Simulation summary

Calculations on an ordered monolayer of the alkyne C12H5F17 (R-C≡CH → RCC* + ½ H2, R = 1H,1H,2H,2H-perfluorodecyl) on bare Ir(111) (2.24 molecules per nm², 1 per cell) with r²SCAN+rVV10 on rev-vdW-DF2 geometries (remark: not checked against measurements) yield a Φ_bare of 5.64 eV.
Calculations on interstitial molecular N2 in amorphous gallium zinc oxide (Ga:Zn = 1:5) (at a site beside a void where it rests at charge 0 as an N2 molecule, with N bonded to no metal, and N bonded to Zn at 2.44 Å, Fermi level at the conduction band minimum, against N2 gas) with HSE06 (relaxed in HSE06) (remark: a learned potential made the glass; not checked against measurements; without dispersion; one site in one model) yield a formation energy in charge state 0 of 1.49 eV.
Calculations on Se_O in bixbyite indium oxide (net spin 1 μB at charge +3 and 0 μB at charge +2, in a metastable form at charge +2) with DD-r²SCAN (remark: it has rearranged away from the named sites; one charge is never the lowest (negative U); the host also self-traps holes; such barriers missed their lab check, and real ones can be far lower) yield a hole capture barrier E_b (classical, CCD, initial charge state q = +2) of 0.06 eV and an activation barrier for capture of a hole at charge +2, Marcus model of 0.02 eV.
With ωB97M-V/SMD//B3LYP-D4, we obtain for the aqueous cleavage of the Si-O bond of Si(OH)F2-OH by F⁻ with NH4⁺ (3 further explicit waters, etchant at 1 mol/L, its parts already together, associative path) (remark: this method missed its lab check) an electronic energy of the product complex relative to the isolated reactants of -46.7 kJ mol⁻¹.
With r²SCAN+rVV10, we obtain for antipolar orthorhombic (Pbca) Hf0.5Zr0.5O2 (clamped to the polar phase's (011) plane at -1% biaxial strain, in its own lowest orientation, one quasi-random Hf16Zr16O64 cell) (remark: not checked against measurements) a shortest lattice parameter of the pseudocubic cell of 5.014 Å, a middle pseudocubic lattice parameter of 5.061 Å and a longest pseudocubic lattice parameter of 5.198 Å.
Calculations on Cu on Ge's site in rutile GeO2 (P42/mnm) (charge +1, spin 2, about C2v symmetry, nucleus: O with 2 Ge at 1.86 Å and 1 Cu at 1.94 Å, 1.94 Å from the atom with the most spin, mean of 2 alike) with r²SCAN on HSE06 geometries (remark: not a gapped ground state in this method; in a test radical the isotropic part was over 25% off the all-electron value) yield a ¹⁷O A_iso of -21.5 MHz and an anisotropic ¹⁷O hyperfine coupling constant b (A∥ = a + 2b) of -4.87 MHz.
Calculations on the reaction Cu(hfac)2(g) + 3 (CH3)3CNH2(g) → Cu(s) + Hhfac(g) + 3 CH3C(CH2)CH3(g) + 3 HCN(g) + 2 CO(g) + 6 HF(g) (Hhfac: hexafluoroacetylacetone (enol), hfac: hexafluoroacetylacetonate) with optB88-vdW//rev-vdW-DF2 (remark: this method missed its lab check, putting depositions too far uphill) yield a reaction energy from total electronic energies of 6.16 eV, a reaction Gibbs energy at 200 °C with all gaseous species at partial pressures of 1 bar of -3.22 eV, a reaction Gibbs energy at 300 °C with all gaseous species at partial pressures of 1 bar of -4.97 eV and a reaction Gibbs energy at 400 °C with all gaseous species at partial pressures of 1 bar of -6.72 eV.
With r²SCAN+rVV10, we obtain for La–Ce co-doped polar o-phase Hf0.5Zr0.5O2 (Pca2_1) with La on 6.25% and Ce on 3.12% of cation sites, compensated by vacancies on 1.56% of O sites (stress-free, one quasi-random Zr15Hf14La2CeO63 cell, uniform polarization reversal with oxygen crossing the cation planes, through Pbcm) (remark: not checked against measurements) a polarization reversal barrier of 136.8 meV per formula unit, an energy of the switched state relative to the initial state, with the dopant sites unchanged of 0.2 meV per formula unit and a P_s = ΔP/2 along the c axis of 68.6 μC/cm2.
With HSE06-D3(BJ)//r²SCAN+rVV10, we obtain for the reaction O-Ti(NMe2)3* + O → O-Ti(NMe2)2(NMeCH2)* + OH (hydrogen abstraction by a radical; following O-H* + Ti(NMe2)4 → O-Ti(NMe2)3* + HNMe2; the grafted Ti is bonded to one O of the surface) on hydroxylated anatase TiO2(001), with 4.7 terminal OH per nm² (1.28 nm² cell) (remark: not checked against measurements; its electronic state is in doubt; the starting surface has a lower form) a reaction energy after desorption of the gaseous product, relative to the separated reactants of -1.17 eV.
With r²SCAN+rVV10, we obtain for a free-standing (001) film of 6 cation layers cut from antipolar orthorhombic (Pbca) ZrO2 (indexed on a 10.1 × 5.3 × 5.1 Å cell, bare, doped with 1 Ge for Zr per 53 Å² cell, dopants in the second cation layer) (remark: not checked against measurements) a Ge solution energy with rutile GeO2 as reactant and monoclinic ZrO2 as product of 0.450 eV per Ge and a dopant-induced shift in the vacuum-level step ΔE_vac (dopant side minus far side) of 0.96 eV.
With DD-PBE0 on HSE06 geometries, we obtain for Cr on Zr's site in monoclinic ZrO2 (P21/c) (charge 0, spin 1, about C1 symmetry, nucleus: Zr with 7 O at 2.04 to 2.28 Å, 3.1 Å from the atom with the most spin) (remark: hardly checked against measurements for such a metal; the isotropic part lacks core polarization) a Zr-91 spin-dipolar hyperfine constant A_dip (A∥ = A_iso + 2A_dip) of -0.88 MHz.
With r²SCAN+rVV10, we obtain for one Ca atom on free-standing monolayer 1T-HfS2 with two S vacancies, one in each face and as close as they can be (at the transition state for passing through) (remark: the spin state depends on the k-mesh) a m_Hirshfeld(Ca) of 0.02 μB and a M_tot of 2 μB.
Calculations on an F atom (bonded to C) of intact adsorbed CH2F2 on bare alpha-Al2O3 (0001) (coverage 0.73 per nm²) with r²SCAN ΔSCF on r²SCAN+rVV10 geometries (remark: not checked against measurements) yield a F 1s binding energy shift relative to F bonded to C in gas-phase CH2F2 of 0.21 eV, a ΔBE_initial(F 1s) vs. F bonded to C in CH2F2(g) of 1.18 eV and a final-state term of ΔBE(F 1s) vs. gas-phase CH2F2 (reference F bonded to C) of -0.97 eV.
With HSE06 on r²SCAN geometries, we obtain for interstitial Sn in amorphous ZrO2 (charge 0, mean over cells' lowest sites) (remark: not checked against measurements; a learned potential made the glass) a dissolution energy with respect to a free Sn atom of -0.17 eV.
Calculations on the vapor-phase conversion of ScBr3 to Sc(CH3C(O)O)Br2 by protonolysis with CH3C(O)OH (byproduct HBr) with ωB97X-D3(BJ) yield a ΔS_rxn at 298 K and 1 bar of -25.3 J/(mol K) and a ΔZPE of reaction of -12.8 kJ mol⁻¹.
With LAK on r²SCAN geometries, we obtain for a hydroxyl's O at interstitial H (charge +1) in InGaZnO4 with an amorphous structure (remark: such values missed their lab check; a learned potential made the glass; some sites aren't minima in HSE06; some sites include a lasting rearrangement of the glass) a mean magnitude of the ¹⁷O quadrupolar coupling constant C_Q over 66 sites of 5.79 MHz, a minimum magnitude of the ¹⁷O quadrupolar coupling constant C_Q over 66 sites of 3.58 MHz, a greatest magnitude of C_Q = e²qQ/h for ¹⁷O among 66 sites of 7.76 MHz and a site-to-site variation in the absolute ¹⁷O quadrupole coupling constant C_Q (1σ, 66 sites) of 0.87 MHz.
Calculations on wurtzite AlN with Ga on 4.17% of the cation sites and La on 4.17% of the cation sites (stress-free, one quasi-random Al44Ga2La2N48 cell, uniform polarization reversal through the layered hexagonal structure) with r²SCAN+rVV10 (remark: not checked against measurements) yield a polarization reversal barrier of 276.6 meV per formula unit, an energy of the switched state relative to the initial state, with the dopant sites unchanged of 1.0 meV per formula unit and a P_s = ΔP/2 along the c axis of 131.4 μC/cm2.
Calculations on a C atom (in CO; bonded to O, and to 3 Ti of the surface) of reacted Mo(CO)6 (split into C4MoO4 (on Ti), C (on Ti), O (on Ti) and CO (on Ti)) on clean Ti(0001) surface (coverage 0.84 per nm²) with PBEsol ΔSCF on r²SCAN+rVV10 geometries (remark: its lab check passed, but had no case like this; other products may be lower) yield a binding energy of the C 1s photoemission line (zero at the Fermi level, calibrated using one measured line) of 283.96 eV.
With PBEsol ΔSCF on r²SCAN+rVV10 geometries, we obtain for a Si atom (bonded to 2 Si and 2 Ti of the surface) of reacted SiI4 (split into Si (on Si and Ti) and 4 × I (on Ti)) on bare C54-TiSi2(001) (coverage 0.64 per nm²) (remark: not checked against measurements; the thin slab distorts; the surface is metastable, as it has a lower form; other products may be lower) a work-function-corrected Si 2p3/2 binding energy shift vs. Si with 4 bonded I neighbours in SiI4 vapour (Φ of the adsorbate-free surface added) of -6.34 eV.
With rev-vdW-DF2 on r²SCAN+rVV10 geometries, we obtain for the reaction Si-O + H2S → Si-SH + H-O of one molecule with one Si-O bond in SiOCN glass (H atomic fraction 11%, model stoichiometry Si40O40N18C10H14) (at one 1.63 Å bond picked for a low transition state, with the attacked Si bonded to 4 O, and the leaving O to 2 Si at an angle of 156° to the bond) (remark: not checked against measurements; the glass is a bond-switching model) an energy of the unreacted molecule adjacent to the bond vs. the isolated molecule and guest-free glass of -0.56 eV.
With r2SCAN, we obtain for amorphous indium tin zinc oxide (In:Sn:Zn = 3:1:2 in atomic ratio) with interstitial hydrogen (charge -1, as a hydroxyl whose O is bonded to Zn at 1.97 Å, In at 2.18 Å, In at 2.40 Å, with the next O 1.81 Å from H) (remark: a learned potential made the glass; this method's wavenumbers just missed their lab check) a harmonic ν(O-H) of 3253 cm-1, a d(O–H) of 0.989 Å and a net charge on H by Bader partitioning of 0.63 e.
With r2SCAN, we obtain for H_i defect in amorphous In-Sn oxide, cation ratio In:Sn = 5:1 (remark: a learned potential made the glass; not checked against measurements; leaves out levels buried in the valence band; some of its traps are shallow in r2SCAN, and may ionise in a larger cell) a σ across sites of the filled Kohn–Sham defect level (charge -1), hydroxyl with a trapped electron pair of 0.23 eV.
Calculations on the Sn_Zn–Ag_Zn pair in wurtzite zinc oxide (P6_3mc, no. 186) (in its lowest form at each charge) with r2SCAN (remark: not checked against measurements) yield a P_min (q = +2, E_F at VBM), lowest principal value of the elastic dipole tensor P_ij (P > 0 for expansion) of 14.2 eV, a middle of the three eigenvalues of the elastic dipole P, charge state q = +2, Fermi level pinned at the VBM, P > 0 for expansion of 18.6 eV and a highest principal component of the elastic dipole tensor, P_max (charge state +2, Fermi level at the valence band maximum, positive for expansion of the host) of 23.1 eV.
Calculations on the reaction MoBr4* + SiCl3* → MoBr3* + SiBrCl3* on Si-terminated Mo5Si3(110) with RPBE//rev-vdW-DF2 (remark: this method puts whole depositions too far uphill) yield a ΔE_r (each adsorbed species calculated separately) of -0.87 eV.
Calculations on wurtzite AlN alloyed with Zn and Mo at 25% and 8.33% of the cation sites, respectively (stress-free, one quasi-random Al32Zn12Mo4N48 cell, uniform polarization reversal through the layered hexagonal structure) with LDA (remark: not checked against measurements; an electronic state is unsure; a structure has almost no gap, so the k-mesh may be too coarse) yield a polarization reversal barrier of 165.0 meV per formula unit and an energy of the switched state relative to the initial state, with the dopant sites unchanged of 18.8 meV per formula unit.
With rev-vdW-DF2, we obtain for C2/D0_23-ZrAl3(110) (Al-terminated) a minimum adsorbate–surface C–Al distance of 2.01 Å, a minimum adsorbate–surface C–Zr distance of 2.40 Å and an intramolecular C–C bond length of the adsorbed species of 1.32 Å.
With r²SCAN+rVV10, we obtain for a shorted capacitor of wurtzite AlN (0001) between Pt(111) electrodes (8 cation planes thick, fcc Pt strained to fit the film, abrupt single-domain model, with 1/3 H added for each outermost cation at its top interface, polarized toward the top interface) (remark: the same calculation in HSE06 missed its lab check; an electrode reconstructed) a conduction-band offset from the electrode Fermi level (P away from the interface) of 3.49 eV, an E_C − E_F at the interface that the polarisation points towards of 3.37 eV, a φ_Bp at the interface where P points from the electrode into the film of 1.42 eV and a p-type Schottky barrier with polarisation pointing towards the interface of 1.54 eV.
Calculations on substitutional N on the O site in amorphous In-Ga-O (In:Ga = 1:5) (at an O site originally bonded to Ga at 1.84 Å, Ga at 1.85 Å, Ga at 2.14 Å) with HSE06 (remark: a learned potential made the glass; not checked against measurements, and a related check on crystals missed; the RPA puts such levels lower in energy; one site in one model) yield a transition level (-/+) below E_c of 0.85 eV.
Calculations on interstitial C near the interface of nitrided SiO2 on the polar faces of 4H-SiC (5.6 Å into the amorphous SiO2 from interface 2, the C face, (000-1), of 4H-SiC against nitrided SiO2, bonded to 2 O + 1 Si at charge +2, bonded to 1 O + 2 Si at charge -2) with HSE06 (remark: one site in one model; its rebonding leaves an atom further out short of a bond; involves a charge that breaks a bond of the interface's own; the defect moves or rebonds away from this site) yield a net magnetic moment (spin only) in charge state -1 of 1 μB, a shortest bond distance from the C atom, to a neighbouring O, charge state -1 of 1.124 Å, an IAO partial charge on C (charge state -1) of 0.22 e and a Hirshfeld spin population of the most spin-polarized atom, Si, charge state -1 of 0.61 μB.
Calculations on wurtzite Al0.67Sc0.33N with Zn on 8.33% of the cation sites and Hf on 8.33% of the cation sites (stress-free, one quasi-random Al24Sc16Hf4Zn4N48 cell, uniform polarization reversal through the layered hexagonal structure) with r²SCAN+rVV10 (remark: not checked against measurements) yield a polarization reversal barrier of 46.4 meV per formula unit, an energy of the switched state relative to the initial state, with the dopant sites unchanged of 6.6 meV per formula unit and a P_s = ΔP/2 along the c axis of 95.7 μC/cm2.
With r²SCAN+rVV10//rev-vdW-DF2, we obtain for the dissociation of adsorbed CH3CH(CH3)OH into CH3CH(CH2)OH* and H* on Ru(0001) bearing 1.3 hexafluoroacetylacetonate per nm² (1.59 nm² cell, hfac: hexafluoroacetylacetonate) (remark: the same calculation in rev-vdW-DF2 missed its lab check on clean surfaces' barriers; the clean surface's cell may differ in width) a ΔE_TS relative to the clean surface (gas-phase reference for both) of -0.44 eV.
Calculations on an ordered monolayer of the thiol C11H24OS (R-SH → RS* + ½ H2, R = 11-hydroxyundecyl) on bare Ag(111) surface (4.63 molecules per nm², 1 per cell) with optB88-vdW on rev-vdW-DF2 geometries (remark: this kind of calculation missed its lab check; without the metal adatoms that real thiolates bind; such changes were mostly too negative; noisy by about 0.05 eV) yield a WF shift vs. uncoated substrate of -0.22 eV.